Simulation summary

Formula, Symmetry, System, Method, Remark, Electrical resistivity at 300 K [μΩ·cm]
Ta2WN3, Amm2, -, DFT-PBEsol, -, 36.4
NbTiC2, P4/mmm, on the lattice of ZrTiC2, DFT-PBEsol, -, 24.7
Mo6ZnSi, Pm-3, -, DFT (r2SCAN), -, 22.4
LaPtAl3, I4mm, -, DFT-PBEsol, -, 28.3
TiTa2Nb5, I4/mmm, on the lattice of TiTa2W5, DFT (r2SCAN), -, 21.8
TaTiSi2C4, P3m1, -, DFT (r2SCAN), doubtful, 179.5
SrIr3B2, P6/mmm, -, DFT-PBEsol, -, 12.4
MgAl3, Pm-3m, on the lattice of MgGa3, DFT (r2SCAN), -, 4.5
W2GaSi3, P4mm, -, DFT-PBEsol, -, 20.8
VPd, P4/mmm, -, DFT-PBEsol, -, 16.1
LiAu2Si, Fm-3m, -, DFT-PBEsol, -, 19.2
Ti4C2PS, P-6m2, -, DFT-PBEsol, -, 24.2
Ca4GeAs, P4/mmm, on the lattice of Ca4SnAs, DFT-PBEsol, -, 39.6
V3Mo2, I4/mmm, -, DFT (r2SCAN), -, 13.6
L12 Cu3Al, -, -, DFT-PBEsol, -, 4.0
Ti4ZnC2Sb, P-6m2, -, DFT-PBEsol, -, 32.8